{"formula": "KMnPO3F3", "sg": "P21/c", "xc": "r²SCAN+U", "nearest-neighbour bond length d(P–O) [Å]": 1.50, "nearest-neighbour bond length d(P–F) [Å]": 1.58, "nearest-neighbour bond length d(Mn–F) [Å]": 1.83, "nearest-neighbour bond length d(K–F) [Å]": 2.64}
{"formula": "BaCaSi4", "sg": "Pbam", "xc": "r2SCAN", "free-carrier plasma energy without interband screening [eV]": 2.68, "lowest of the three principal unscreened plasma energies [eV]": 1.88, "lowest plasmon frequency [eV]": 12.53, "quasi-static Q_LSPR (−ε_1/ε_2) at 633 nm": 0.34, "α_s (opaque sample) [%]": 43, "luminous transmittance T_lum for a 10 nm thin film [%]": 40}
{"formula": "Tl2ScPuSe4", "sg": "P2/m", "xc": "r²SCAN+rVV10", "electron effective mass along b [m₀]": 9.0}
{"formula": "Sc3Ni6P5", "sg": "Pmmn", "xc": "r2SCAN", "electronic DOS at the Fermi energy [per eV per atom]": 0.54}
{"formula": "CoNi2Pd", "sg": "P4/mmm", "xc": "r2SCAN", "worst-axis ρ_0λ [×10⁻¹⁶ Ω m²]": 9.27, "current spin polarisation P [%]": 37}
{"formula": "Ba3Pb2(BO3)3Cl", "sg": "C2221", "xc": "r2SCAN", "effective hole mass along the crystallographic c axis [m₀]": 0.87, "hole effective mass along the a axis [m₀]": 1.2, "m_h* along b [m₀]": 1.7}
{"formula": "LiGdOS", "sg": "P4/nmm", "xc": "r2SCAN", "mean Bader atomic volume of lithium [Å³]": 3.3, "mean Bader atomic volume of gadolinium [Å³]": 15.7, "mean Bader atomic volume of oxygen [Å³]": 12.3, "mean Bader atomic volume of sulfur [Å³]": 32.8}
{"formula": "PbIn2ThTe4", "sg": "P2/m", "xc": "r²SCAN+rVV10", "6s-projected electron count per Pb site in the occupied bands": 2.0, "occupied Pb 6s band center relative to the valence band maximum [eV]": -8.14, "6p-projected electron count per Pb site in the occupied bands": 1.8, "5s-projected electron count per In site in the occupied bands": 1.9, "occupied In 5s band center relative to the valence band maximum [eV]": -3.86, "5p-projected electron count per In site in the occupied bands": 1.1}
{"formula": "CoRhSe4", "sg": "P21/c", "xc": "r2SCAN", "worst-axis ρ_0λ [×10⁻¹⁶ Ω m²]": 66.2, "current spin polarisation P [%]": 50}
{"formula": "C18H12F4I2N2", "sg": "P-1", "xc": "r²SCAN+rVV10", "average partial charge on carbon by Bader partitioning [e]": 0.23, "average partial charge on hydrogen by Bader partitioning [e]": 0.06, "average partial charge on nitrogen by Bader partitioning [e]": -1.32, "average partial charge on iodine by Bader partitioning [e]": 0.30, "average partial charge on fluorine by Bader partitioning [e]": -0.69}
{"formula": "C14H22Cu3O16S2", "sg": "P-1", "xc": "r²SCAN+rVV10", "computed E_g (direct) [eV]": 1.47}
{"formula": "K4CeDy3S8", "sg": "R-3m", "xc": "r²SCAN+rVV10", "density of states effective mass for electrons [m₀]": 0.83, "N_c at 300 K [cm⁻³]": 1.9e+19, "spacing of the two lowest conduction bands in the spin channel of the CBM [eV]": 0.00, "energy distance to the bottom of the conduction band of opposite spin [eV]": 0.04, "hole density-of-states effective mass [m₀]": 17, "N_V (300 K) [cm⁻³]": 1.7e+21}
{"formula": "CoAl6Ge2", "sg": "P-62m", "xc": "r2SCAN", "V_zz at the Co nucleus [×10²¹ V/m²]": 1.23, "asymmetry parameter η of the Co EFG tensor": 0.00, "magnitude of C_Q(Co) [MHz]": 12.5, "highest pure quadrupole resonance frequency of cobalt [MHz]": 2.68, "V_zz at the Ge nucleus [×10²¹ V/m²]": 3.38, "asymmetry parameter η of the Ge EFG tensor": 0.00}
{"formula": "BaSb2Se4", "sg": "P21/c", "xc": "r²SCAN+rVV10", "C11 [GPa]": 47.1, "C12 [GPa]": 22.9, "C13 [GPa]": 26.6, "C22 [GPa]": 44.9, "C23 [GPa]": 19.0, "C33 [GPa]": 49.6}
{"formula": "K2AgNbTe4", "sg": "Fddd", "xc": "r²SCAN+rVV10", "heat of formation [eV/atom]": -0.7}
{"formula": "La2CuAu3Zn4", "sg": "P-4m2", "xc": "r2SCAN", "average partial charge on lanthanum by Bader partitioning [e]": 1.64, "average partial charge on copper by Bader partitioning [e]": -0.35, "average partial charge on gold by Bader partitioning [e]": -1.18, "average partial charge on zinc by Bader partitioning [e]": 0.15}